First-principles data

Within rev-vdW-DF2, the reaction Ru(Me-amd)2(CO)2(g) + 6 Al(C2H5)3(g) → RuAl6(s) + 2 CH3CHNCH3(g) + 13 C2H4(g) + 6 C2H6(g) + 2 CO(g) + 2 NH3(g) (Me-amd: N,N'-dimethylacetamidinate) (remark: this method missed its lab check, putting depositions too far uphill) is found to have a ΔE_rxn (electronic) of 5.50 eV, a Gibbs free energy of reaction at 200 °C and 1 bar partial pressure of each gas of -6.69 eV, a Gibbs free energy of reaction at 300 °C and 1 bar partial pressure of each gas of -9.03 eV and a Gibbs free energy of reaction at 400 °C and 1 bar partial pressure of each gas of -11.32 eV.